DFT results

Compound  System  Method  Remark  Result
reaction Ru(chd)(CO)* → Ru(CO)* + chd* on Ru(0001)  chd: 1,3-cyclohexadiene  rev-vdW-DF2  this method puts whole depositions too far uphill  ΔE_rxn (species adsorbed separately) 0.10 eV
bare Mo(110)  reaction MoCl5 → MoCl4* + Cl* at a full inhibitor layer of benzotriazole (bound by benzotriazole → C6H5N3*; 2.0 per nm²), less one molecule per cell,, 1.54 nm² cell  optB88-vdW//r2SCAN+rVV10  not checked against measurements; other bonds change too  final-state energy with products adsorbed, relative to reactants at infinite separation -6.61 eV
amorphous SiO2 with 4.1 OH/nm²  reaction [C2H3O2]* + Hf(MeCp)2Me2 → Me* + [C2H3O2]Hf(MeCp)2Me (Hf(MeCp)2Me2 = dimethylbis(methylcyclopentadienyl)hafnium) at a full inhibitor layer of acetic acid (bound by AcOH + OH* → C2H3O2* + H2O; 3.4 per nm²), simulation cell cross-section 1.45 nm²  HSE06-D3(BJ)//r2SCAN+rVV10  not checked against measurements; one patch of a glass that a learned potential made; the separated products may be too high; the slab has a lower form  energy of the separated products relative to the separated reactants -0.31 eV